* Sc$_{3}$BBi in Cmmm: DFT-r2SCAN shortest Sc–B distance 2.32 Å, shortest Sc–Bi distance 3.23 Å